* Pt2SSe2Te in P21, freestanding sheet, 4-layer stack: HSE12+SOC (remark: doubtful) ionization potential 6.30 eV
* HfNiAuAl in P-3m1, Va_{Au}[0], 32-atom simulation cell, with respect to the elemental phases: r2SCAN+SOC ΔEf 1.82 eV
* PbSnSSe in Pm, freestanding sheet, 2-layer stack: GAM (remark: doubtful: the gap is so narrow that the bands may be crossed or inverted) theoretical minimum direct energy gap 0.339 eV
* CsCl-type RhIn in Pm-3m: r2SCAN+SOC mean density of states in a window of roughly ±0.4 eV centred on EF 0.486 states/eV per atom
* Ba4Rh2AuZn in P-6m2, neutral Au vacancy, 32-atom cell, from the pure elements: r2SCAN+SOC ΔEf 1.68 eV
* Ta3NbN4 in Imm2, (100) surface, 7.3 Å film: PBEsol theoretical band-gap energy 0.00 eV
* CdZn5S4Te2 in P3m1, Va_{Zn}[0] (site 5 of 5), 36-atom simulation cell, with respect to the elemental phases: r²SCAN ΔEf 3.87 eV
* double perovskite Ca2FeOsO6 in P21/c, (010) facet, d_slab = 8.3 Å: r²SCAN mean nearest-neighbor separation 1.985 angstrom, slab thickness between the outermost nuclei 7.476 angstrom, closest atom–atom distance 1.791 angstrom
* Y2GeMoO8 in I-4: LDA (remark: doubtful: the cell is unstable against strain in DFT) elastic modulus C11 275.8 GPa, elastic modulus C12 165.2 GPa, elastic modulus C13 102.2 GPa, elastic modulus C33 255.3 GPa, elastic modulus C44 10.18 GPa
* CsCu4S3 in P4/mmm, Va_{Cs}[0], 32-atom simulation cell, with respect to the elemental phases: r²SCAN ΔEf 2.53 eV
* Zn3HgSSeTe2 in Fmm2: PBEsol ΔEf -0.42 eV per atom
* MnTe2 in Cmcm: r2SCAN+rVV10 mean density of states in a window of roughly ±0.4 eV centred on EF 0.269 states/eV per atom, highest spin magnetic moment among all atomic sites 3.657 Bohr magnetons; vs experiment: MnTe2 (pyrite, Pa-3): ordered moment = 5 μB (for Mn)